Computed values

KInSe in Cmcm, #63; HISS; volume: 31.3 Å³ per atom
Fe2CoGe in P4/mmm, #123; r2SCAN meta-GGA; lattice constant a: 3.610 Å; lattice constant c: 3.756 Å; density: 8.252 g/cm³; mean distance to the nearest neighbour: 2.553 Å; shortest distance from Fe to its first shell of neighbours: 2.553 Å; longest distance from Fe to its first shell of neighbours: 2.605 Å
Fe3Cu in P6_3/mmc, #194; MVS; density of states within about 0.2 eV of the Fermi level: 1.037 states/eV per atom; spin polarisation near the Fermi level: -74.37 %; largest spin moment on one atom: 2.900 μB
Na2Ga2O2SSe in Pm, #6, (001) biaxial strain, ε = +2%; HSE06 hybrid DFT; theoretical band gap: 3.52 eV